cadmium scandium telluride (CdSc4Te7) [P-3m1], on the lattice of GeSc4Te7 / rev-vdW-DF2 / calculated band gap 0.26 eV